formula & space group & system & theory & remark & result \\
\hline
CH₃CH(CH₂)CH₃ elimination step Al(CH₃CH(CH₂)CH₃)(EtCp)* ⟶ Al(EtCp)* + CH₃CH(CH₂)CH₃* on a RuAl(110) slab with mixed Al/Ru termination & - & - & harmonic transition-state theory on r2SCAN+rVV10//rev-vdW-DF2 & the same calculation in rev-vdW-DF2 missed its lab check on barriers; the slab's lower magnetic state isn't used & log10 of the reverse rate coefficient in s⁻¹ per surface site at 300 °C, for unit coverages of the reacting species 4.5 \\
hydroxylated α-cristobalite SiO₂(101) (single silanols, 4.9 OH/nm²) & - & band of the Si-O stretch of OH bonded to Si (mixed with the motion of the slab's own bonds; bend of OH bonded to Si; 6 modes per cell) at the reacting site after the step O-SiMe3* + WF6 → O-WF5* + SiMe3F (earlier: SiMe3(NMe2) binds at O-H and loses NMe2 as HNMe2), 1.6 nm² cell & r2SCAN+rVV10 & the product may have lower forms & average length of the stretching bonds 1.620 Å; axial component of the bond's Cartesian interatomic force constant 28.1 eV/Å²; contrib. of named motion to band 68 % \\
unsupported 8-cation-layer (011) slab cleaved from ferroelectric o-Hf₀.₅Zr₀.₅O₂ (Pca21) & - & polar axis c, Hf and Zr in alternate planes, with 1 × (O replaced by NH) on each face per 37 Å² cell & r2SCAN+rVV10 & not checked against measurements; it may have no barrier to the lower form; only metastable & bulk-referenced out-of-plane strain between cation planes 7 and 8 (labeled from the face with positive bound polarization charge) -13.3 % \\
interstitial Ni in amorphous La₂Hf₂O₇ & - & Fermi level at mid-gap & DD-PBE0 on r2SCAN geometries & not checked against measurements; a learned potential made the glass & energetically favored charge state 2 e \\
elementary step CH₃CHCH₂* → CH₃CCH₂* + H* at the Si/Ti-terminated (0001) surface of Ti₅Si₃ & - & - & optB88-vdW//rev-vdW-DF2 & the same calculation in rev-vdW-DF2 missed its lab check; the program warned about an electronic state & activation energy from the adsorbed reactant 0.77 eV; E_TS relative to the gas-phase reactant -1.05 eV \\
Ru/o-HfO₂/Ru stack in short circuit ((111)-oriented Pca2_1 film, (0001)-oriented metal) & - & 6 cation planes thick, hcp Ru strained to fit the film, abrupt single-domain model, polarization counted from cubic fluorite, with 1/2 O removed and 1/2 F added for each outermost cation at its top interface, at the top electrode & PBEsol with a finer k-mesh on r2SCAN+rVV10 geometries & the same calculation in r2SCAN+rVV10 missed its lab check; includes any change in the interface's bonding & change in electron Schottky barrier height on polarization reversal (P away from minus toward the electrode) -0.31 eV \\
parallel bilayer of GaSe-type InS sliding from AbbA BccB to AbbA CaaC stacking & - & sites lettered from the bottom, anions in capitals & optB86b-vdW & not checked against measurements & shear domain wall energy (Frenkel-Kontorova model) 0.674 eV/nm; line energy of a tensile domain wall in the Frenkel-Kontorova model 1.130 eV/nm; width of a tensile domain wall in the Frenkel–Kontorova model 5.51 nm \\
third transition state in the aqueous cleavage of the Si-H bond of SiH(NH2)2-H (a cluster model of hydrogen-rich nitride or polysilazane) by water & - & 3 further explicit waters, in pure water, associative path; at this point: 2 H transfers & ωB97M-V/SMD//B3LYP-D4 & - & Wiberg bond index (WBI) for the Si-H bond to the departing group 0.86; intrinsic atomic orbital (IAO) charge on the Si center 1.29 e; q_IAO(leaving H) -0.23 e \\
rock-salt lead monoselenide & - & interstitial hydrogen (Hᵢ) & DD-RSH-CAM & - & shortest H–Se separation, defect charge +1 1.50 Å; shortest H–Pb separation, defect charge -1 2.22 Å \\
SiH₃N(CH₃)₂(ads) → N(CH₃)₂(ads) + SiH₃(ads) on TaSi₂(101̄2) (Si termination, I precoverage 6.5 nm⁻²) & - & 1.53 nm² cell & r2SCAN+rVV10//rev-vdW-DF2 & the same calculation in rev-vdW-DF2 missed its lab check on clean surfaces' barriers; the surface itself rearranges; an adsorbed state may be short-lived; it may split as it lands; the layer rearranges into a higher form than its reference, and a lower one may exist; the search may have missed a lower arrangement of the layer & activation energy from the adsorbed reactant 3.11 eV \\
WS₂ (2H polytype, P63/mmc) containing 3.7×10²⁰ F atoms per cm³ on 1% of its S lattice sites & - & bulk layered crystal, periodic array of neutral dopants, at the undoped r2SCAN+rVV10 lattice, site symmetry m, no spin-orbit coupling & r2SCAN on r2SCAN+rVV10 geometries & not checked against measurements; another form is close in energy, and other methods may prefer it & VBM shift upon doping, with host-core alignment -0.005 eV; remaining spectral weight at the top of the valence band 99 %; VBM weight on F 0.1 %; exchange splitting of the valence band maximum (minority minus majority spin) 0.008 eV \\
Nb4N3 & I4/mmm & Li migration by the vacancy mechanism, on Nb's site, paired with a vacancy of Nb & PBEsol on r2SCAN geometries & the same calculation in r2SCAN missed its lab check & activation energy for diffusion with a frozen-in vacancy concentration 3.46 eV \\
Si & Fd-3m & cleavage through a sheet of As on Si sites in the (111) plane, 7.8 As per nm² or 1 per primitive cell of the plane, neutral cell, cut between atomic planes 2.36 Å apart & r2SCAN & the guests' form in the crystal is probably only metastable; on a k-mesh that may miss the band edges & calculated E_g (rigid opening δ = 0.25 Å) 0.00 eV; calculated E_g (rigid opening δ = 0.45 Å) 0.00 eV; calculated E_g (rigid opening δ = 0.65 Å) 0.00 eV; calculated E_g (rigid opening δ = 0.9 Å) 0.00 eV; calculated E_g (rigid opening δ = 1.4 Å) 0.00 eV; calculated E_g (rigid opening δ = 2.2 Å) 0.50 eV \\
aqueous cleavage of the Si-P bond of SiH2(OH)-PH2 (a cluster model of phosphorus-doped silicon) by HF2⁻ with NH4⁺ & - & 3 further explicit waters, etchant at 1 mol/L, its parts already together, associative path & r2SCAN-D4/SMD//B3LYP-D4 & this method missed its lab check & Gibbs free energy barrier at 25 °C (largest rise from the reactants or any preceding minimum) 52.7 kJ/mol; log₁₀(k_TST/s⁻¹) per bond (25 °C, [preassociated etchant] = 1 M) 3.6 \\
orthorhombic Hf₀.₅Zr₀.₅O₂ slab between the (111) surfaces of two TiN electrodes, with a further 5.6 O atoms per square nanometre & - & added C atom (bonded to 6 Ti at 2.05 to 2.10 Å; 1.1 Å into the electrode from the electrode's outer plane that the polarization points towards) at C on N's site (1.1 Å into the electrode from the electrode's outer plane that the polarization points towards) in a stack & r2SCAN ΔSCF & atoms' shifts narrowly missed their lab check; one small model of the interface; the oxide has a head-to-head domain wall & Fermi-level-referenced C 1s binding energy (calibrated with one measured line) 282.46 eV \\
Mg-Zr co-doped h-BN-like AlN (16.7% Mg, 16.7% Zr of cation sites), constrained to be planar & - & clamped to the wurtzite phase's (0001) plane at 0% biaxial strain, one quasi-random Al32Mg8Zr8N48 cell & PBEsol & not checked against measurements & cell length a 3.251 Å; unit-cell edge c 4.523 Å \\
(V_O + 2H) defect near the Al₂O₃/In₀.₅Ga₀.₅As(001) interface with cation termination of the In₀.₅Ga₀.₅As & - & 0.1 Å into the In0.5Ga0.5As from interface 1, the upper cation-terminated (001) face of In0.5Ga0.5As against Al2O3 & r2SCAN & one site in one model; one charge is only metastable; the same calculation in HSE06 missed its lab check & defect transition level (+2/+1) above E_V of In₀.₅Ga₀.₅As 0.54 eV; defect transition level (+1/0) above E_V of In₀.₅Ga₀.₅As -0.18 eV \\
zinc monoselenide & - & lead substituting for zinc (PbZn) & DD-RSH-CAM & - & zero-phonon line for electron capture in charge state +1 1.74 eV; Franck–Condon relaxation energy on electron trapping by the +1 charge state 0.36 eV; ⟨ħω⟩ (e⁻ capture, initial q = +1) 23 meV; Huang–Rhys factor S (lower bound, electron capture, q = +1) 15.8; classical barrier height E_b for radiationless electron capture at defect charge +1 1.36 eV; photoluminescence peak energy for radiative recombination of a conduction-band electron with the defect in charge state +1 1.39 eV \\
oxygen vacancy (V_O) in amorphous gallium tin zinc oxide with Ga:Sn:Zn = 1:2:4 & - & mean over sites & HSE06 & a learned potential made the glass; not checked against measurements & minimum activation energy for a single vacancy jump, charge state +2 0.65 eV \\
zinc-blende GeSi & - & tungsten substituting for silicon (WSi), ordered model, charge -1, 1 unpaired electron, no free-carrier scattering, 1e20 defects/cm³ & r2SCAN + T-matrix and Boltzmann transport & this method missed its lab check on dopants that give free carriers; leaves out scattering by the defect's spin or reorientation; the real, disordered material conducts heat much less well; the force constants are rough; sensitive to a small gap between the defect's levels & κ_ph at 300 K for a 20 nm phonon-boundary scattering length 7.06 W/m·K; κ_ph at 300 K for a 100 nm phonon-boundary scattering length 12.9 W/m·K; κ_ph at 300 K for a 1000 nm phonon-boundary scattering length 19.9 W/m·K \\
amorphous HfO2 with 6.7 OH per nm² & - & Al atom (bonded to C and 2 Cl, and to 2 O of the surface) of intact adsorbed AlMeCl2, coverage 0.84 per nm² & r2SCAN ΔSCF on r2SCAN+rVV10 geometries & its lab check passed, but had no case like this; one small patch, and a learned potential made the glass; partly dissociated, with a bond stretched by over 18%; its calibration, in a metal, may not carry over & binding energy E_b of the aluminum 2p3/2 level with respect to the vacuum level of the surface without adsorbates (calibrated to one measured line) 78.55 eV \\
amorphous-Al₂O₃/bixbyite-In₂O₃(001) stack & - & O atom (bonded to 1 W at 1.77 Å and 1 In at 2.19 Å with an angle of 147°; bonded to the added W; 0.6 Å into the bixbyite In2O3 from the interface) at W on In's site with added H (charge +3; spin moment 1 μB; at the interface) in a stack & PBEsol ΔSCF on HSE06 geometries & atoms' shifts narrowly missed their lab check; one small model of the interface; includes a wider rearrangement of the stack & O 1s core-level shift in the initial-state approximation, with respect to the same atom in the absence of the defect 2.46 eV; final-state term of ΔE_B(O 1s) relative to the same atom in the defect-free model -0.59 eV \\
additional He atom in a-TaN & - & mean over cells, no tunneling & RPBE + harmonic transition-state theory on rescaled r2SCAN geometries and vibrations & not checked against measurements; one hop may have a higher saddle; an unconverged hop may be higher; the chain of hops may not join up in DFT; mostly host atoms move at a saddle, so the prefactor is poor; for H in metallic glasses such barriers are mostly above the measured ones; a learned potential made the glass; may be off by several orders of magnitude & log10 diff. coeff. (m²/s) at 25 °C -59.6; log10 diff. coeff. (m²/s) at 100 °C -48.9; log10 diff. coeff. (m²/s) at 400 °C -30.1 \\
Pd(111) + 30.5 F/nm² (adsorbed on the bare surface) & - & removal of one surface atom as Pd(g), 0.79 nm² cell & RPBE//r2SCAN+rVV10 & not checked against measurements; a rebuilt layer, which a real surface needn't reach; an upper bound; its electronic state is in doubt & minimum removal energy over the sites sampled, any ligands coming from the surface 2.66 eV \\